DFT results

| compound | system | method | remark | result |
|---|---|---|---|---|
| pair of neutral Zn and Hg atoms in vacuum | Φ = V/VC, with VC the bare-nucleus Coulomb repulsion, lowest electronic state found | scalar-relativistic r2SCAN | not checked against measurements | screening function at an interatomic distance of 0.8 Å 0.0117; screening function at an interatomic distance of 0.9 Å 0.00812; screening function at an interatomic distance of 1 Å 0.00573; screening function at an interatomic distance of 1.1 Å 0.00406; screening function at an interatomic distance of 1.2 Å 0.00285; screening function at an interatomic distance of 1.3 Å 0.00199 |
| an isolated pair of neutral Ar and Te atoms | lowest electronic state found, the interaction energy over the bare nuclei's repulsion | scalar-relativistic r2SCAN | not checked against measurements | screening function at an interatomic distance of 1.2 Å 0.00716; screening function at an interatomic distance of 1.3 Å 0.00529; screening function at an interatomic distance of 1.4 Å 0.00385; screening function at an interatomic distance of 1.5 Å 0.00279; screening function at an interatomic distance of 1.6 Å 0.00201; screening function at an interatomic distance of 1.8 Å 0.00105 |